Calculated properties

HSE06 on r2SCAN geometries gives an O atom (bonded to 1 In and 2 Ga; 3.23 Å from the defect) at interstitial H (charge -1; as a hydroxyl; nearest metals In at 2.4 Å, Ga at 2.5 Å, Ga at 2.7 Å, In at 2.8 Å and In at 2.8 Å) in amorphous In-Ga-Zn oxide (In:Ga:Zn = 1:4:1) (remark: such values missed their lab check; a learned potential made the glass; metals trap two of the electrons, and in HSE06 such forms are almost never as stable as charge +1; includes a lasting rearrangement of the glass) an electric quadrupole coupling constant C_Q of the O-17 nucleus of 6.93 MHz.
LAK on r2SCAN geometries predicts that an O atom (bonded to 2 In and 2 Zn; to 1 In and 2 Zn without the defect; 2.88 Å from the defect) at interstitial H (charge -1; as H on metal; nearest metals Zn at 1.6 Å, Zn at 2.4 Å, In at 2.7 Å, In at 3.3 Å and In at 3.4 Å) in amorphous indium-zinc oxide (2:1 In:Zn) (remark: such values missed their lab check; a learned potential made the glass; usually not the lowest form at this charge) has an electric quadrupole coupling constant C_Q of the O-17 nucleus of 0.81 MHz.
HSE06 on r2SCAN geometries predicts that an O atom (bonded to 1 In and 3 Zn; 3.98 Å from the defect) at interstitial H (charge +1; as a hydroxyl; nearest metals Zn at 2.3 Å, Zn at 2.4 Å, Zn at 2.5 Å, In at 2.6 Å and Zn at 2.7 Å) in amorphous indium-zinc oxide (1:2 In:Zn) (remark: such values missed their lab check; a learned potential made the glass; includes a lasting rearrangement of the glass) has an electric quadrupole coupling constant C_Q of the O-17 nucleus of -1.69 MHz.
HSE06 on r2SCAN geometries gives an O atom (bonded to 1 In and 2 Ga; to 2 In and 2 Ga without the defect; 2.87 Å from the defect) at an O vacancy with one H 6.8 Å away (charge +1; as H on metal; the missing O was bonded to 2 In, 1 Ga and 1 Zn; the metals nearest to the vacant site are Zn at 1.9 Å, In at 1.9 Å, Ga at 2.3 Å, In at 2.5 Å and In at 3.4 Å) in amorphous In-Ga-Zn oxide (In:Ga:Zn = 3:2:1) (remark: such values missed their lab check; a learned potential made the glass; includes a lasting rearrangement of the glass) an electric quadrupole coupling constant C_Q of the O-17 nucleus of 4.83 MHz.